Q: What does LAK give for Ga2NAs (space group #160) (remark: doubtful)?
A: The density of states N(E) averaged over approximately E_F ± 0.4 eV is 0.082 states/eV per atom.

Q: What does HSE06 give for Ca20InHg11 (space group #35)?
A: The density of states N(E) averaged over approximately E_F ± 0.4 eV is 0.684 states/eV per atom.

Q: What does TM give for W5GeSi9 (space group #107)?
A: The density of states N(E) averaged over approximately E_F ± 0.4 eV is 0.133 states/eV per atom.

Q: What does optB88-vdW give for Sc substituting for Zr (3-fold site) in Zr3C2Sn (space group P63/mmc) (1 in 18)?
A: The density of states N(E) averaged over approximately E_F ± 0.4 eV is 0.255 states/eV per atom.

Q: What does HSE06 give for a Sc substitutional on Al (6-fold site) in Pt2Al3 (space group #164) (1 in every 18 substituted)?
A: The density of states N(E) averaged over approximately E_F ± 0.4 eV is 0.180 states/eV per atom.

Q: What does r²SCAN give for a neutral Cu vacancy defect (next to 10 Cu and 2 Mo) in MoCu5 (space group #167) (36 atoms/cell)?
A: The density of states N(E) averaged over approximately E_F ± 0.4 eV is 0.745 states/eV per atom.

Task: estimate the PBEsol result for TbB6 (space group #221) (remark: doubtful).
Answer: density of states N(E) averaged over approximately E_F ± 0.4 eV 0.943 states/eV per atom

Q: What does HSE06 give for TaNbRu4Rh2 (space group P4/mmm)?
A: The density of states N(E) averaged over approximately E_F ± 0.4 eV is 0.727 states/eV per atom.

Q: What does PBEsol give for TiCrC (space group #189)?
A: The density of states N(E) averaged over approximately E_F ± 0.4 eV is 0.666 states/eV per atom, the spin polarization P close to the Fermi level is -26.71 % and the maximum atom-resolved spin moment is 0.885 Bohr magnetons.

Task: estimate the PBEsol result for HfTi7C2N2 (space group #25).
Answer: density of states N(E) averaged over approximately E_F ± 0.4 eV 0.581 states/eV per atom

Q: What does vdW-DF3-opt2 give for Nb2FePd (space group #123)?
A: The density of states N(E) averaged over approximately E_F ± 0.4 eV is 0.921 states/eV per atom.

Q: What does HISS give for a Rh substitutional on Pt (next to 4 Cu and 8 Pt) in Pt6CuSb (space group #123) (1 in every 24 substituted)?
A: The density of states N(E) averaged over approximately E_F ± 0.4 eV is 0.417 states/eV per atom.

Task: estimate the MS-B86bl result for a Mg substitutional on Zn (site 1 of 2) in SrZn3 (space group #59) (16.7% Mg-doped).
Answer: density of states N(E) averaged over approximately E_F ± 0.4 eV 0.502 states/eV per atom

Q: What does LDA give for YAg5 (space group #216)?
A: The density of states N(E) averaged over approximately E_F ± 0.4 eV is 0.495 states/eV per atom.

Q: What does PBEsol give for a neutral Sb-on-In antisite in BaIn2Sb (space group P4mm) (32-atom cell)?
A: The density of states N(E) averaged over approximately E_F ± 0.4 eV is 0.354 states/eV per atom.

Q: What does HSE06 give for Sc3PdSn2 (space group #123)?
A: The density of states N(E) averaged over approximately E_F ± 0.4 eV is 0.568 states/eV per atom.

Q: What does BEEF-vdW give for a Si substitutional on Ge (site 3 of 3) in Sr2Pt3ZnGe4 (space group #21) (1 in every 12 substituted)?
A: The density of states N(E) averaged over approximately E_F ± 0.4 eV is 0.424 states/eV per atom.

Task: estimate the MS1 result for Nb3TiC2Sn2 (space group P3m1).
Answer: density of states N(E) averaged over approximately E_F ± 0.4 eV 0.506 states/eV per atom

Q: What does rev-vdW-DF2 give for ZrPtSe2Te2 (space group #164)?
A: The density of states N(E) averaged over approximately E_F ± 0.4 eV is 0.344 states/eV per atom.

Q: What does r²SCAN give for VPd2Cu (space group #69)?
A: The density of states N(E) averaged over approximately E_F ± 0.4 eV is 0.669 states/eV per atom and the maximum atom-resolved spin moment is 1.884 Bohr magnetons.

Q: What does r²SCAN+SOC give for a S substitutional on Se (3-fold site) in Sb5Se8 (space group #216) (1 in every 32 substituted) (remark: doubtful: the cells may differ in a second way, such as a distortion that only some of them made, so their differences needn't come from the stated change)?
A: The density of states N(E) averaged over approximately E_F ± 0.4 eV is 0.193 states/eV per atom.

Q: What does HSEsol give for a neutral Sb vacancy defect (next to 2 B) in InB4Sb5 (space group #8) (30 atoms/cell)?
A: The density of states N(E) averaged over approximately E_F ± 0.4 eV is 0.120 states/eV per atom.

Task: estimate the r²SCAN result for a neutral Pd-on-Hf antisite in HfFePd6 (space group P4/mmm) (32-atom cell).
Answer: density of states N(E) averaged over approximately E_F ± 0.4 eV 0.667 states/eV per atom, spin polarization P close to the Fermi level -17.09 %, total magnetic moment per cell 17.27 Bohr magnetons and maximum atom-resolved spin moment 3.639 Bohr magnetons

Q: What does BLYP give for a Mg substitutional on Ca in CaNiCu4 (space group #187) (25% Mg-doped)?
A: The density of states N(E) averaged over approximately E_F ± 0.4 eV is 0.372 states/eV per atom.

Q: What does HSE06 give for a neutral Ti vacancy defect in HfTiAsP (space group #186) (32 atoms/cell)?
A: The density of states N(E) averaged over approximately E_F ± 0.4 eV is 0.337 states/eV per atom.

Q: What does rev-vdW-DF2 give for NbVC (space group #156)?
A: The density of states N(E) averaged over approximately E_F ± 0.4 eV is 0.627 states/eV per atom.

Q: What does r²SCAN give for a Ga substitutional on Si (site 3 of 3) in Sr2MnPt3Si4 (space group #115) (6.25% Ga-doped)?
A: The density of states N(E) averaged over approximately E_F ± 0.4 eV is 0.438 states/eV per atom, the spin polarization P close to the Fermi level is 1.86 %, the total magnetic moment per cell is 13.26 Bohr magnetons and the maximum atom-resolved spin moment is 3.587 Bohr magnetons.

Q: What does r²SCAN give for Ti4Ir7Si6 (space group #229)?
A: The density of states N(E) averaged over approximately E_F ± 0.4 eV is 0.670 states/eV per atom.

Q: What does PBEsol give for a Zr substitutional on Ti (site 2 of 2) in Ti3C2N (space group #12) (1 in every 15 substituted)?
A: The density of states N(E) averaged over approximately E_F ± 0.4 eV is 0.263 states/eV per atom.

Q: What does LDA give for Ti2RuZn (space group #123)?
A: The density of states N(E) averaged over approximately E_F ± 0.4 eV is 0.606 states/eV per atom.

Task: estimate the HSE06 result for an Ag substitutional on Ir (11-fold site) in Mg2Ta2Ir3 (space group #166) (1 in every 12 substituted).
Answer: density of states N(E) averaged over approximately E_F ± 0.4 eV 0.237 states/eV per atom

Task: estimate the WC result for Ti2NbPd8 (space group #12).
Answer: density of states N(E) averaged over approximately E_F ± 0.4 eV 0.585 states/eV per atom